At the r2SCAN+rVV10 level, MoO2Cl2 adsorbed on a full inhibitor layer of 2,2,6,6-tetramethyl-3,5-heptanedione (enol) (bound by Hthd + NH2* → C11H19O2* + NH3; 1.7 per nm²), less one molecule per cell, on amorphous Si3N4 with 4.3×10¹⁴ cm⁻² NH2 and 4.3×10¹⁴ cm⁻² NH (cell footprint 1.16 nm²) (remark: one patch of a glass that a learned potential made; the reference layer relaxed to a lower form; the slab has a lower form) shows a d_min(O_molecule–H_surface) of 2.20 angstrom, a d_min(Cl_molecule–H_surface) of 2.36 angstrom, a d_min(Mo_molecule–N_surface) of 2.27 angstrom, a z-position of the precursor Mo relative to the top heavy atom of the undisturbed layer of -3.1 angstrom and a net Bader charge of the adsorbed molecule of -0.25 e.